Cu1 Ir2 Sc4 [R-3m] by DFT-LDA -> mean atomic volume 18 Å^3/atom
AlBP2 [P3m1], at 10 GPa by mBEEF -> mean atomic volume 15 Å^3/atom